First-principles data

crystal	space group	system	theory	remark	result
MoSi2	I4/mmm	C11b structure, in uniaxial strain normal to (100), lateral lattice held	RPBE	not checked against measurements; in r2SCAN an instability sets in before the peak	σ_ideal (uniaxial strain, first true-stress peak) 39.1 GPa; engineering strain corresponding to the ideal tensile strength 21 %
amorphous InGaZnO4 of low density (5.53 g/cm³)	-	In atom (neighbours O at 2.02, 2.05, 2.13, 2.14 and 2.62 Å; nearest metal Zn at 3.08 Å; 2.41 Å from the defect) at an O vacancy (charge +2; the missing O was bonded to 3 In and 1 Zn; nearest metals In at 2.2 Å, In at 2.4 Å, In at 2.8 Å, In at 3.3 Å and Zn at 3.5 Å)	DFT-r2SCAN	not checked against measurements; a learned potential made the glass; includes a lasting rearrangement of the glass; without the cell's charged background, about 0.2 eV higher per unit of positive charge; with the core hole its sign may differ	initial-state In 1s core-level binding energy shift relative to the In average in the defect-free film 0.18 eV; ΔEB(In 1s, initial state) with respect to the same site in the defect-free cell 0.55 eV
pair of neutral Ar and As atoms in vacuum	-	lowest-energy spin-unrestricted solution found	scalar-relativistic r2SCAN	-	⟨S**2⟩ at r = 0.5 Å 8.75; ⟨S**2⟩ at r = 0.6 Å 3.76; ⟨S**2⟩ at r = 0.7 Å 3.76; ⟨S**2⟩ at r = 0.8 Å 3.76; ⟨S**2⟩ at r = 0.9 Å 0.76; ⟨S**2⟩ at r = 1 Å 0.76
borophosphosilicate glass (BPSG) with 3 B and 2 P atoms per 14 Si atoms (Si28B6P4O75 cell)	-	reaction B-O + HF → B-F + H-O of one molecule with one B-O bond, at a single typical bond 1.36 Å long, where the attacked boron has 3 B–O bonds and the leaving oxygen has 1 O–B and 1 O–Si bonds 124° apart	r2SCAN+rVV10	not checked against measurements; the glass is a bond-switching model	energy of the pre-reaction complex relative to the gas-phase molecule and the bare glass -0.46 eV
pair of neutral Ga and Br atoms in vacuum	-	lowest-energy electronic solution found, vs. two non-interacting atoms	scalar-relativistic PBE0	not checked against measurements	two-body interaction energy at 2 Å separation -3.278 eV
pair of neutral Mo and Pt atoms in vacuum	-	lowest electronic state found, classical scattering, repulsive part of the potential, Pt projectile on a stationary Mo target, lab-frame energy	scalar-relativistic r2SCAN	not checked against measurements	nuclear contribution to the stopping cross section at 303 eV 665 eV Å²; nuclear contribution to the stopping cross section at 910 eV 1350 eV Å²; nuclear contribution to the stopping cross section at 3033 eV 2670 eV Å²; nuclear contribution to the stopping cross section at 9100 eV 4500 eV Å²
AlN	No. 186	periodically ordered alloy containing 1 Sc_Al per 8 Al lattice sites, wurtzite phase, neutral Al7ScN8 cell with P3m1 symmetry, sheared on the (10-10) plane in the [-12-10] direction, all other stresses relaxed to zero	DFT-PBEsol	-	τ_true(γ = 1.4%) 1.38 GPa; τ_true(γ = 3.5%) 3.39 GPa; τ_true(γ = 7%) 6.45 GPa; τ_true(γ = 10.5%) 8.94 GPa; τ_true(γ = 14%) 10.7 GPa; τ_true(γ = 17.5%) 11.6 GPa
rutile TiO2 supercell (16 formula units) containing 1 oxygen vacancy and 2 Al substituting for Ti	-	lowest arrangement found, (001) film at -2% biaxial strain, space group Fmm2, the ideal rutile cell's axes a ≤ b	DFT (LDA)	the same calculation in PBEsol on the r2SCAN+rVV10 structure missed its lab check; the rutile cell can't hold a distortion that may lower it	ε∞ along a 6.42; ε^∞_bb 6.42; ε∞ along c 7.70
monoclinic (P21/c) HfO2 with N on 3.12% of the anion sites and F on 3.12% of the anion sites	-	Hf32O60N2F2 supercell, zero stress	DFT-r2SCAN	not checked against measurements	shortest edge length of the pseudo-cubic unit cell 5.129 angstrom; length of the middle pseudocubic axis 5.179 angstrom; longest pseudocubic lattice parameter 5.302 angstrom
bare CoSi2(111), ending in a Si-Co-Si trilayer	-	reaction SiMe3(NMe2) → C5H14NSi* + H* (by C-H scission; SiMe3(NMe2) = (dimethylamino)trimethylsilane), 1.10 nm² cell, gas at 10 Pa	transition-state theory on rev-vdW-DF2//r2SCAN+rVV10	this method missed its lab check on sticking probabilities	activation energy for reaction out of the adsorbed state from the Arrhenius equation at 250 °C 0.52 eV; decadic logarithm of the rate coefficient in s⁻¹ for reaction out of the adsorbed state at 250 °C 9.9; log10 of the rate constant of the reverse reaction in s⁻¹ at 250 °C 8.7; log10 of the probability of reaction per gas-surface collision at 250 °C -1.6
HfO2:Ni (Pca2₁, 6.25% cation-site substitution, 3.12% of O sites vacant for charge balance)	-	σ = 0, single SQS configuration, Hf30Ni2O62	r2SCAN+rVV10	-	ρ 10.153 g/cc; effective IR-active phonon frequency 308 cm-1
Al0.75Sc0.25N in the wurtzite structure with 4.17% C and 4.17% O anion substitution	-	σ = 0, single SQS configuration, Al36Sc12C2N44O2	r2SCAN+rVV10	-	average Born effective charge of Al perpendicular to the c axis 2.62 e; mean c-axis Born effective charge of Al 2.71 e; average Born effective charge of Sc perpendicular to the c axis 2.94 e; mean c-axis Born effective charge of Sc 3.46 e; average Born effective charge of N perpendicular to the c axis -2.72 e; mean c-axis Born effective charge of N -2.88 e
clean (001) face of TiSi2 in the C54 structure	-	surface Si atom (bonded to 2 Si and 4 Ti, and to C of the adsorbate; level with the adsorbate-free surface's top heavy atom) beside intact adsorbed CF3COOH, surface concentration Γ = 0.64 nm⁻²	r2SCAN+rVV10	the thin slab distorts; the surface is metastable, as it has a lower form	shortest Si–Si bond length 2.51 angstrom; upper end of the Si–Si bond-length range 2.53 angstrom; smallest bonded Si–Ti distance 2.61 angstrom; longest Si–Ti bond length 2.91 angstrom; substrate–adsorbate bond distance d(Si–C) 1.99 angstrom
oxidative attack of H2O2 on the Si–Si bond of Si(SiH3)2(OH)–SiH3 (a cluster representing silicon) in water	-	6 additional explicit waters, etchant concentration 1 mol L⁻¹, via a stepwise oxidation mechanism, not the lowest route located	ωB97M-V/SMD//B3LYP-D4	this method missed its lab check	ΔG‡(25 °C, largest rise from reactants or any earlier minimum) 94.3 kJ mol⁻¹
gas-phase ion-pair formation e⁻ + AlCpCl2 → AlCl2⁻ + Cp⁺ + e⁻	-	-	B2GP-PLYP-D3(BJ)//ωB97X-D3(BJ)	not checked against measurements	reaction threshold energy from thermochemistry at 0 K 9.34 eV
otherwise Cl-terminated Si(001)-(2×1)	-	reaction BH3(g) → BH2* + H* (dissociative adsorption) at the two atoms of one dimer (bare Si and bare Si), in-plane supercell area 2.36 nm²	HSE06-D3(BJ)//r2SCAN+rVV10	r2SCAN+rVV10 missed its lab check on barriers; a higher saddle may lie on the way; the saddle covers only a later part of the step	activation barrier relative to the start of the reaction pathway 0.04 eV; ETS − E(separated reactants) -2.23 eV; energy barrier of the reverse step 0.05 eV
cubic AlAs	No. 216	cleavage along the (110) plane, both surfaces Al–As terminated, initial interplanar distance 2.01 Å at the cleavage plane	r2SCAN+rVV10 on r2SCAN geometries	not checked against measurements	relaxed work of separation W_sep in the 1×1 surface cell (both surfaces combined) 1.974 J m-2; unrelaxed cleavage energy (total for both faces) 3.01 J m-2; rigid-block cohesive strength estimated at the separation of maximum traction in r2SCAN 18.0 GPa
PtAl2	Fm-3m	-	RPBE	not checked against measurements	Schottky defect formation energy per formula unit, non-interacting defects 5.19 eV; antisite pair formation energy (non-interacting defects) 3.60 eV; Pt Frenkel defect formation energy per pair, non-interacting limit 2.18 eV; Al Frenkel defect formation energy per pair, non-interacting limit 2.36 eV
Si-doped polar orthorhombic HfO2 (Pca2₁) with Si on 6.25% of cation sites	-	one Hf30Si2O64 quasi-random supercell as a single-domain (001) film, equibiaxial strain of -3%, Voigt axes set with 1 on the long axis and 3 on the polarization vector counted from the fluorite structure	r2SCAN+rVV10	not checked against measurements; functionals disagree widely	piezoelectric stress coefficient e33 0.03 C/m2
S substituting for Si at the coincidence interface of Si-terminated NiSi2(111) with Ti-terminated TiN(111)	-	one solute per 0.88 nm² of interface, lattice-matched at 7:12 surface cells with a 10.9° twist, mismatch strain of -2.8% and -2.8% taken up by TiN	DFT-r2SCAN	not checked against measurements; an idealized interface, with no sites tried inside the TiN; the conductor would break within itself first	segregation energy at the TiN fracture surface relative to substitutional solute in bulk NiSi2 (negative if favourable) -4.40 eV
decomposition of chemisorbed or physisorbed CH2NH to surface-bound CHNH and H on Al/Sc-terminated Al3Sc(111)	-	-	rev-vdW-DF2	this method missed its lab check	activation energy from the adsorbed reactant 0.65 eV; ETS relative to the gas-phase reactant -1.46 eV
(Sc, Ta) co-doped rutile TiO2 with 1 Sc and 1 Ta on Ti sites in 16 formula units	-	lowest arrangement found, stress-free, space group Fmm2, the ideal rutile cell's axes a ≤ b	r2SCAN+rVV10	this method missed its lab check; functionals disagree on how polar it is; the cell is polar, so this may be a frozen ferroelectric's response; its symmetry isn't settled; undoped rutile TiO2 comes out much too soft	frequency of the soft mode polarized along a 16 cm-1; soft-mode wavenumber along b 16 cm-1; c-axis soft-mode frequency 46 cm-1; relative weight of the soft mode in the phonon part of the permittivity (E ∥ a) 0.56; soft-mode fraction of the ionic dielectric constant along b 0.56; ratio of the soft-mode dielectric strength to the ionic permittivity along c 0.79
aqueous species GaCl2(H2O)4⁺	-	octahedral, spin multiplicity 1	ωB97M-V/SMD//B3LYP-D4 with 12 explicit outer waters	-	net IAO charge on the outer-sphere waters 0.58 e
the gas-phase reaction [Ag(OtBu)]2 → 2 Ag(OtBu)	-	-	ωB97M-V//PBE0-D3(BJ)	not checked against measurements	heat of dissociation at 298 K 191.1 kJ mol⁻¹; reaction Gibbs free energy at 298 K and 1 bar 137 kJ mol⁻¹; reaction Gibbs free energy at 500 K and 1 bar 97 kJ mol⁻¹; reaction Gibbs free energy at 700 K and 1 bar 57 kJ mol⁻¹
pair of neutral Cd and Hg atoms in vacuum	-	lowest-energy state found, μ > 0 for Hg(δ+) polarity	scalar-relativistic r2SCAN	-	μ at 1.5 Å separation -0.11 D; μ at 1.6 Å separation 0.45 D; μ at 1.8 Å separation 0.50 D; μ at 2 Å separation 0.46 D; μ at 2.2 Å separation 0.39 D; μ at 2.4 Å separation 0.32 D
gas-phase electron-impact dissociative ionization e + MgI(OH) → MgI⁺ + OH + 2e	-	-	B2GP-PLYP-D3(BJ)//ωB97X-D3(BJ)	not checked against measurements	reaction threshold energy from thermochemistry at 0 K 11.98 eV
the aqueous cleavage of the Si-C bond of SiF3-CH2SiH3 (a cluster model of SiC or SiCO) by acid hydrolysis with H3O⁺	-	3 further explicit waters, etchant at 1 mol/L, associative path	ωB97M-V/SMD//B3LYP-D4	this method missed its lab check; probably too high, as the hydronium must stay beside the bond	contribution of the gas-phase electronic energy to Δ‡G at T = 25 °C 157.3 kJ mol⁻¹; solvation contribution to the Gibbs free energy of activation (implicit solvent, 25 °C) -43.2 kJ mol⁻¹; ZPE contribution to ΔG‡ at 25 °C 6.2 kJ mol⁻¹; thermal enthalpy part of the Gibbs energy barrier at 25 °C -6.8 kJ mol⁻¹; −TΔS‡ at 25 °C 68.5 kJ mol⁻¹
bixbyite Y2O3	-	interstitial Mo	DFT-r2SCAN	the spin is unsure; a lower state may be missing	number of unpaired electrons in the 0 charge state 0.0; m_loc(Mo), q = +5, PAW-sphere projection 0.79 Bohr magnetons; m_loc(Mo), q = +4, PAW-sphere projection 1.47 Bohr magnetons; m_loc(Mo), q = +3, PAW-sphere projection 2.28 Bohr magnetons; m_loc(Mo), q = +2, PAW-sphere projection 1.55 Bohr magnetons; m_loc(Mo), q = +1, PAW-sphere projection 0.75 Bohr magnetons
pair of neutral Ru and Pd atoms in vacuum	-	lowest-energy electronic solution found, vs. two non-interacting atoms	scalar-relativistic r2SCAN	not checked against measurements	two-body interaction energy at 1.4 Å separation 28.28 eV; two-body interaction energy at 1.5 Å separation 16.77 eV; two-body interaction energy at 1.6 Å separation 9.477 eV; two-body interaction energy at 1.8 Å separation 1.826 eV; two-body interaction energy at 2 Å separation -1.360 eV; two-body interaction energy at 2.2 Å separation -2.303 eV
amorphous SiO2 with 4.1 OH per 100 Å² of surface	-	RuO4 adsorbed on a full inhibitor layer of octylphosphonic acid (bound by OctPO3H2 + OH* → PC8H18O3* + H2O; 4.1 per nm²), at a gas pressure of 10 Pa, in a 1.45 nm² simulation cell	transition-state theory on rev-vdW-DF2//r2SCAN+rVV10	not checked against measurements; one patch of a glass that a learned potential made; the slab has a lower form; with estimated vibrations	log10 θ_mol,eq (fractional, non-reactive) at 250 °C -7.4
gas-phase dissociation La(tBu)Cl2 → LaCl2 + tBu	-	-	B2GP-PLYP-D3(BJ)//ωB97X-D3(BJ)	not checked against measurements	D_0 2.52 eV
first transition state in the aqueous cleavage of the Si-N bond of Si(OH)3-NH2 (a cluster model of silicon nitride) by HF with H3O⁺	-	3 further explicit waters, etchant at 1 mol/L, its parts already together, associative path; at this point: Si-F forms and H transfer	B3LYP-D4/C-PCM	-	Si–N distance to the leaving group 1.847 angstrom; magnitude of the imaginary vibrational frequency 114 cm-1; Si···F distance for the bond being formed 2.477 angstrom; ∠(incoming group···central atom–leaving group) 171 degrees